DFT results

compound, space group, case, theory, result
Al₂Mg₅Ba, "Immm, No. 71", "aluminum-site silicon, 1 in 16", HSE06, substitution energy -0.42 eV
Cu₂YMg₂Ge₂, "R-3m, No. 166", -, BEEF-vdW, N(E) within ~0.2 eV of EF 0.231 states/eV per atom